{"formula": "trigonal CaInVF6 (calcium indium vanadium fluoride)", "sg": "P312, trigonal", "case": "uniaxial strain ε = +1% along [0001]", "xc": "r2SCAN", "magnetic moment [μB/atom]": 0.22}
{"formula": "tetragonal SnPbSeTe", "sg": "P4/nmm, tetragonal", "case": "ε_biax = -1.5% in the (001) plane", "xc": "r2SCAN+rVV10", "reflectivity R(λ = 589 nm) [%]": 55.88, "real refractive index (193 nm)": 1.128, "193 nm extinction coefficient": 1.622}
{"formula": "BaPb2P2O8", "sg": "R3m", "xc": "HSEsol", "calculated electronic band gap [eV]": 4.85}
{"formula": "trigonal HfNbSe4 (hafnium niobium selenide)", "sg": "P-3m1, trigonal", "xc": "r2SCAN+rVV10", "theoretical density [g/cm3]": 6.874, "average nearest-neighbor distance ⟨dNN⟩ [Å]": 2.635, "cell parameter a [Å]": 3.632, "cell length c [Å]": 24.83, "average distance from the Nb site to its 6 nearest neighbors [Å]": 2.628}
{"formula": "Ag7Ga2", "sg": "P-3m1", "xc": "SevenNet-0 (machine-learned potential)", "volume per atom [Å3/atom]": 17.7}
{"formula": "tetragonal Sr2ZnF6 (strontium zinc fluoride)", "sg": "I4/mmm, tetragonal", "xc": "HSE06", "enthalpy of formation [eV atom⁻¹]": -3.46}
{"formula": "orthorhombic FeCo2B (iron cobalt boride)", "sg": "Pnma, orthorhombic", "case": "ε_biax = -1.2% in the (010) plane", "xc": "PBEsol", "volume per atom [Å3/atom]": 9.1}
{"formula": "monoclinic Au3AsSeS2", "sg": "Cm, monoclinic", "xc": "r2SCAN+rVV10", "volume per atom [Å3/atom]": 22.5}
{"formula": "hexagonal TiPtSi (titanium platinum silicide)", "sg": "P-62m, hexagonal", "xc": "PBEsol", "enthalpy of formation [eV atom⁻¹]": -1.03}
{"formula": "ScPd6Sn2", "sg": "P-62m", "xc": "PET-MAD-S 1.6 (machine-learned potential)", "remark": "without LO-TO splitting", "highest optical phonon frequency at Γ [cm⁻¹]": 245}
{"formula": "orthorhombic MnPbSb2O8", "sg": "Cmmm, orthorhombic", "xc": "HSE06", "magnetic moment [μB/atom]": 0.26}
{"formula": "cubic HfAuCu4 intermetallic", "sg": "F-43m, cubic", "xc": "r2SCAN", "cell parameter a [Å]": 6.885, "theoretical density [g/cm3]": 12.81, "average nearest-neighbor distance ⟨dNN⟩ [Å]": 2.572}
{"formula": "tetragonal La2Y4Li5Ag intermetallic", "sg": "I4/mmm, tetragonal", "xc": "r2SCAN", "volume per atom [Å3/atom]": 26.6}
{"formula": "monoclinic MnVSe3 (manganese vanadium selenide)", "sg": "P21/m, monoclinic", "case": "+2.25% biaxial (001) strain at constant perpendicular cell length", "xc": "r2SCAN", "maximum atom-resolved spin moment [μ_B]": 3.865}
{"formula": "Ba3SiAlSn2", "sg": "Imm2", "case": "on the lattice of Ba3GaAlSn2", "xc": "PET-MAD-S 1.6 (machine-learned potential)", "bulk modulus B [GPa]": 30}
{"formula": "orthorhombic copper metasilicate (CuSiO3)", "sg": "Pmma, orthorhombic", "case": "ε_biax = -2.4% in the (001) plane", "xc": "r2SCAN+rVV10", "remark": "not the ground state", "maximum atom-resolved spin moment [μ_B]": 0.692}